AlNb2Ru3 (space group P4/mmm) was studied in r²SCAN, where its volume equals 15.0 Å³/atom. Within r2SCAN+D3(BJ), AgAuAl2O4 (space group P-6m2) (+3% axial strain in the [0001] direction) is found to have a volume of 11.1 Å³/atom.